Computed values

When MnAlCm3S7 (P63) is calculated with r2SCAN shifted to the HSE06 gap, the RI at 589 nm (polarization ⊥ c) is 2.67 and the c-axis refractive index at 589 nm is 2.69.

When lanthanum diselenide (No. 14) is calculated with r2SCAN+rVV10 shifted to the HSE06 gap, the refractive index n$_a$ at 589 nm is 3.10, the c-axis refractive index at 589 nm is 4.28 and the index of refraction for b-polarized light (589 nm) is 4.71.

We ran r2SCAN shifted to the HSE06 gap on ThZnAsN (No. 166) and found that its RI at 589 nm (polarization ⊥ c) is 3.55 and its c-axis refractive index at 589 nm is 3.67.

We ran r2SCAN+rVV10 shifted to the HSE06 gap on Tl$_3$La$_2$PmS$_6$ (No. 12) and found that its refractive index n$_a$ at 589 nm is 2.70, its index of refraction for b-polarized light (589 nm) is 2.70 and its refractive index n for 589 nm light polarised normal to (001) is 2.72.

We ran r2SCAN+rVV10 shifted to the HSE06 gap on Sr$_2$TeAt$_2$ (No. 164) and found that its RI at 589 nm (polarization ⊥ c) is 2.26 and its c-axis refractive index at 589 nm is 2.25.

We ran r2SCAN shifted to the HSE06 gap on Ba2Si3O8 (P21/c) and found that its index of refraction for b-polarized light (589 nm) is 1.63, its RI at 589 nm (almost normal to the bc plane) is 1.63 and its refractive index (589 nm, 3° from c) is 1.65. In experiments on it, the refractive index is 1.625 (at 589 nm, middle principal value).

We ran r2SCAN shifted to the HSE06 gap on SrLaCu2AmO6 (I4mm) and found that its RI at 589 nm (polarization ⊥ c) is 2.96 and its c-axis refractive index at 589 nm is 2.23.

When Ca7H12Br2 (P-6) is calculated with r2SCAN shifted to the HSE06 gap, the RI at 589 nm (polarization ⊥ c) is 2.04 and the c-axis refractive index at 589 nm is 2.01.